First-principles data

Q: What does MS2 give for hafnium titanium nickel silicide (Hf₂TiNiSi₄) (No. 25)?
A: The N(E) within ~0.2 eV of EF is 0.436 states/eV per atom.

Task: estimate the SCAN result for ytterbium indium carbide (Yb₃InC) (No. 221) (-1% uniaxial strain along [111]).
Answer: N(E) within ~0.2 eV of EF 1.438 states/eV per atom